Pt3S2Se4 (C2/m), C2/m order with 39% unlike pairs by optB88-vdW (remark: doubtful: it includes the strain energy of another functional's geometry) -> energy of formation -0.39 eV per atom
Bi2 Cr3 Fe3 (P-6m2) by PBE -> energy of formation 0.46 eV per atom